RbGaP (space group C2/m) was studied in DFT (PBEsol) (remark: doubtful), where its static permittivity equals 15.0.

Ag₂AuGaF₆ (space group C2/m) was studied in PET-MAD-S 1.6 (machine-learned potential), where its shear modulus (Hill average) equals 18.23 GPa, its Young's modulus (Hill average) equals 49.42 GPa, its Poisson's ratio (Hill average) equals 0.355, its longitudinal speed of sound in a polycrystal equals 3.384 km/s, its transverse speed of sound in a polycrystal equals 1.604 km/s and its elastic Debye temperature equals 223.1 K.

Within hybrid DFT (HSE06), Al4InP2Sb3 (space group Imm2) is found to have a calculated smallest direct gap of 1.398 eV.

Within DFT (r2SCAN), Ni4SiGe (space group Pmn21) is found to have a volume of 11.1 Å³/atom.

MoRuAl (space group P-6m2) was studied in RPA@r2SCAN, where its energy of formation equals -0.12 eV/atom.

Within PBEsol+SOC, Ce₂Pt₄ZnAl₃ (space group P4̄m2) is found to have a net moment of 0.13 μB/atom.

Within HSE06+D3, gamma-InSe (space group R3m) (+2% uniaxial strain along [1-100]) is found to have a calculated smallest direct gap of 1.058 eV, an energy relative to the unstrained cell of 2.178 meV/atom and a uniaxial stress, positive in tension of 1.174 GPa. As measured, unstrained InSe (rhombohedral, R3m) has a smallest direct gap of 1.35 eV.

Within PET-MAD-S 1.6 (machine-learned potential), HfTaGaC (space group P-3m1) is found to have a lowest optical phonon at the zone centre (negative if imaginary) of 59.40 cm⁻¹.

Within PBEsol0, C11H15AuCl2N2O2 (space group P1) is found to have a calculated smallest direct gap of 3.476 eV.

TlFeCl6 (space group R-3) (spins 120° spiral) was studied in hybrid DFT (HSE06), where its net moment equals 0.00 μB/atom.

Ti₃Ni₃Ge₂Si (space group Imm2) was studied in SevenNet-l3i5 (machine-learned potential), where its lowest optical phonon at the zone centre (negative if imaginary) equals 131.3 cm⁻¹.

Within MACE-MPA-0 (machine-learned potential), Cu₂ZnO₃ (space group P3̄m1) is found to have an elastic constant C11 of 188.2 GPa, an elastic constant C12 of 206.2 GPa, an elastic constant C13 of 136.0 GPa, an elastic constant C33 of 248.5 GPa and an elastic constant C44 of -113.4 GPa.